Simulation summary

Co(CO)3(NO) adsorbed on Ru(0001) precovered with 1 ML H in fcc hollows, coverage 0.99 per nm², intact; r2SCAN+rVV10 (remark: at best metastable, as a reacted form is lower in r2SCAN+rVV10); d_min(O_ads···Ru_surf), nonbonded: 3.51 angstrom
gaseous Mn(OH), name: hydroxomanganese; ωB97X-D3(BJ); harmonic frequency ω_1 (of 3 modes, lowest first): 238 1/cm; harmonic frequency ω_2 (of 3 modes, lowest first): 664 1/cm; harmonic frequency ω_3 (of 3 modes, lowest first): 3984 1/cm
bixbyite indium oxide, vacancy–H defect pair (V_In–H_i), charge -1, spin 1/2, on the In site with 6 O at a mean 2.19 Å, about C1 symmetry, nucleus: O with 4 In at 2.17 to 2.26 Å, 2.67 Å from the atom with the most spin; DD-PBE0 on HSE06 geometries (remark: this charge is never the stable one); ¹⁷O isotropic hyperfine coupling constant: -11.1 MHz; A_dip(¹⁷O) (A∥ = A_iso + 2A_dip): -11.6 MHz; ¹⁷O quadrupolar coupling constant CQ: -1.01 MHz; spin density integrated over the atom's Voronoi cell: 0.063 electrons
isolated Rh adatom at an Mn-alloyed B-type step edge on Rh(111) (Mn in alternate edge sites); transition-state theory on PBEsol (remark: the same calculation in r2SCAN+rVV10 missed its lab check on barriers; the adatom is metastable, as it's lower once it enters or rearranges the surface; the added element's arrangement is assumed); single-path rate of terrace migration by hopping at 25 °C: 1.2e+09 s⁻¹; single-path rate of terrace migration by hopping at 100 °C: 5.4e+09 s⁻¹; single-path rate of terrace migration by hopping at 250 °C: 3e+10 s⁻¹; single-path rate of terrace migration by hopping at 400 °C: 7.9e+10 s⁻¹
amorphous InGaZnO4 (cooled at 270 K/ps), O atom (bonded to 2 In and 1 Ga at 1.83 to 2.24 Å), defect-free, quenched sample 2; DFT (r2SCAN) (remark: such values missed their lab check; a learned potential made the glass); ¹⁷O NMR quadrupolar coupling parameter C_Q: 4.94 MHz; EFG asymmetry parameter η: 0.65
Hf_Mo in free-standing monolayer 2H-MoTe2; dielectric-dependent range-separated hybrid r2SCAN (remark: such values missed their lab check); transition level ε(−2/−1) measured from the VBM: 1.48 eV; transition level ε(−2/−1) measured down from the CBM: 0.43 eV; CTL (-1/-2) w.r.t. vacuum: -3.92 eV
the gas-phase dissociative electron attachment e⁻ + MoO2Me → MoO2⁻ + CH3; PBE0-D3(BJ)//ωB97X-D3(BJ) (remark: not checked against measurements); thermochemical threshold Eth(0 K): 0.91 eV
L21 InZrCu2, r2SCAN structure; DFT-PBEsol; ρ₀λ product (constant mean free path approximation): 13.0 ×10⁻¹⁶ Ω m²
GaAs (gallium arsenide) (space group F-43m), sulfur on the arsenic sublattice at the Ga-core 30° Shockley partial dislocation, Burgers vector 1/6⟨112⟩, line along ⟨110⟩, glide plane (111), core structure: glide set, with its core atoms paired along the line, one defect per 16.0 Å of line; DFT (r2SCAN) (remark: this method missed its lab check in Si; includes the potential of a charged line, which depends on the cell); Eb to the dislocation (Eb > 0 attractive), EF − E_VBM = 0.18 eV: 0.45 eV; Eb to the dislocation (Eb > 0 attractive), EF − E_VBM = 0.88 eV: 0.45 eV
gas-phase EI fragmentation HfHF2 + e⁻ → [HfF2]⁺ + H + 2e⁻; PBE0-D3(BJ)//ωB97X-D3(BJ) (remark: not checked against measurements); thermochemical threshold Eth(0 K): 10.56 eV
gas-phase reaction La(tBu)3 → LaH(tBu)2 + Me2C=CH2; transition-state theory on ωB97M(2)//PBE0-D3(BJ) (remark: not checked against measurements; the saddle lies below the separated products); log10 k∞ (s⁻¹) at 200 °C: 7.1; log10 k∞ (s⁻¹) at 300 °C: 8.2; log10 k∞ (s⁻¹) at 400 °C: 8.9
reaction Co(iPr-dad)* → Co* + iPr-dad* on Co/Si-terminated CoSi(100), iPr-dad: 1,4-diisopropyl-1,4-diazabutadiene; rev-vdW-DF2 (remark: this method puts whole depositions too far uphill); reaction energy E_rxn, non-interacting separate adsorbates: 0.78 eV